wurtzite Al0.67Sc0.33N with Zn on 8.33% of the cation sites and Hf on 8.33% of the cation sites, stress-free, one quasi-random Al24Sc16Hf4Zn4N48 cell, uniform polarization reversal through the layered hexagonal structure; r2SCAN+rVV10; mean travel of the anions relative to the cations: 0.931 Å; effective charge of an anion over its travel: -3.07 e
TaN [P-6m2], dissolved Sb, rich limits set by the pure elements or spontaneous vacancies, ignoring other compounds; r2SCAN meta-GGA (remark: not checked against measurements); equilibrium activation energy of diffusion as an interstitial, from its most stable site (Ta-rich): 13.77 eV; equilibrium activation energy of diffusion as an interstitial, from its most stable site (N-rich): 16.42 eV
prereaction complex for the ligand exchange MoBr4(g) + SiH2I2(g) → MoBr3I(g) + SiH2BrI(g), triplet; PW6B95-D3(BJ)//ωB97X-D3(BJ) (remark: not checked against measurements); enthalpy at 298 K relative to the separated reactants: -22.0 kJ/mol
an O vacancy with added 2 F near the interface of monoclinic HfO2(001) on amorphous SiO2, 5.9 Å into the monoclinic HfO2 from interface 1; TASK (remark: one site in one model; its depth differs with its charge; the same calculation in HSE06 missed its lab check); transition level above valence band of monoclinic HfO2 (+1/0): 0.60 eV; transition level above valence band of monoclinic HfO2 (0/-1): 5.34 eV; transition level above valence band of monoclinic HfO2 (-1/-2): 5.46 eV
C substituting for Si at the Σ3 (111)[1-10] symmetric tilt grain boundary in diamond-cubic Si, charge 0, one solute atom per 1.16 nm²; DD-PBE0 (remark: not checked against measurements); segregation energy from a substitutional site in bulk Si (negative if bound) (most stable site): 0.16 eV
bare MgO(100), etch step SF4(g) → F (on 1 Mg) + SF3 (on 2 Mg and 1 O), with the surface's Mg-O parted (SF4 breaking its S-F bond), 1.41 nm² cell; r2SCAN+rVV10 (remark: not checked against measurements; the adsorbed state is a chemically bound adduct; the path starts from an adduct); adsorption energy before reaction (negative if bound): -1.48 eV
Ti [P63/mmc], triangular 10-atom Ti island on the (0001) surface, unreconstructed, one layer high on the crystal's own sites, 6×6 cell, bounded by B steps (triangular microfacets); GGA-PBEsol; work function: 3.75 eV
GaN(10-10) with one NH2 on each surface Ga atom and one H on each surface N atom, surface N atom (bonded to 3 Ga, and to Ga of the adsorbate; 1.7 Å below the adsorbate-free surface's top heavy atom) beside the adsorbed product of the step N-H* + GaMe3 → N-GaMe2* + CH4, coverage 1.01 per nm²; r2SCAN ΔSCF on r2SCAN+rVV10 geometries (remark: its lab check passed, but had no case like this; the product may have lower forms); core-level N 1s binding energy (from the vacuum level of the adsorbate-free surface, calibrated to one measured line): 401.09 eV; core-level N 1s binding-energy shift (relative to the substrate's own line): 0.02 eV; initial-state part of the N 1s shift (relative to the substrate's own line): -0.03 eV; final-state (screening) part of the N 1s shift (relative to the substrate's own line): 0.05 eV
cubic yttria, Al incorporated on the Y sublattice, charge -1, spin 1/2, on the Y site with 6 O at a mean 2.28 Å, about C1 symmetry, nucleus: Y with 6 O at 2.22 to 2.47 Å, with the most spin; r2SCAN on HSE06 geometries (remark: hardly checked against measurements for such a metal; the orbital term is left out, and may be large; the isotropic part lacks core polarization); isotropic ⁸⁹Y hyperfine coupling a: -59.9 MHz; axial ⁸⁹Y hyperfine coupling b (A∥ = a + 2b): -3.23 MHz
amorphous 2:3:1 indium-gallium-zinc oxide, O atom (bonded to 1 In and 2 Ga; 2.82 Å from the defect) at an O vacancy (charge +2; the missing O was bonded to 2 In and 2 Ga; nearest metals Ga at 2.1 Å, In at 2.3 Å, Ga at 2.4 Å, In at 2.7 Å and Ga at 3.3 Å); HSE06 on r2SCAN geometries (remark: such values missed their lab check; a learned potential made the glass); quadrupole coupling C_Q of ¹⁷O: -5.17 MHz
amorphous SiO2 with 4.1 OH/nm², band of the rock of CH3 bonded to C (mixed with the rock of CH2 bonded to C and O; the 3rd highest in wavenumber of 3 such; one mode per cell) at the reacting site after the step O-H* + SiMe3(OEt) → O-SiMe2(OEt)* + CH4, 1.5 nm² cell; r2SCAN+rVV10 (remark: such values missed their lab check in r2SCAN+rVV10; one small patch, and a learned potential made the glass; the product may have lower forms); harmonic wavenumber: 805 cm-1; harmonic wavenumber with D in place of H: 587 cm-1
bixbyite In2O3 [Ia-3], Al on In's site next to N on O's site, charge +2, spin 1/2, on the In site with 6 O at a mean 2.19 Å, about C1 symmetry, nucleus: In with 6 O at 2.10 to 2.28 Å, 3.18 Å from the atom with the most spin; PBEsol on HSE06 geometries (remark: the isotropic part lacks core polarization); isotropic ¹¹⁵In hyperfine coupling a: 58.6 MHz; axial ¹¹⁵In hyperfine coupling b (A∥ = a + 2b): 5.12 MHz
monoclinic ZrO2 [P21/c], Tc on Zr's site, charge +1, spin 1, about C1 symmetry, nucleus: O with 1 Tc at 2.05 Å and 3 Zr at 2.18 to 2.31 Å, 2.05 Å from the atom with the most spin; r2SCAN on HSE06 geometries (remark: in a test radical the isotropic part was over 25% off the all-electron value); isotropic ¹⁷O hyperfine coupling a: -3.98 MHz; axial ¹⁷O hyperfine coupling b (A∥ = a + 2b): -3.34 MHz
C replacing O near the interface of an amorphous SiO2 layer on amorphous InGaZnO4, 1.2 Å into the amorphous SiO2 from interface 1; TASK (remark: one site in one model; includes a wider rearrangement of the stack; an unsure charge correction; its depth differs with its charge; the same calculation in HSE06 missed its lab check); transition level above valence band of amorphous InGaZnO4 (+6/+4): 0.40 eV
reaction Rh(acac)(cod)* → Rh(CH3C(O)CHC(CH2)O)(cod)* + H* on Rh(211) precovered with 1.1 acac per nm², 1.78 nm² cell, acac: acetylacetonate, cod: 1,5-cyclooctadiene; rev-vdW-DF2 (remark: this method missed its lab check on clean surfaces' barriers); activation barrier from the adsorbed reactant: 0.36 eV; energy of the transition state relative to the gas-phase reactant: -3.12 eV
indium zinc oxide (amorphous, 1 In per 5 Zn), Zn atom (bonded to 5 O at 2.01 to 2.18 Å), defect-free, quenched sample 4; r2SCAN with semicore states (remark: such values missed their lab check; a learned potential made the glass); quadrupole coupling C_Q of ⁶⁷Zn: 16.5 MHz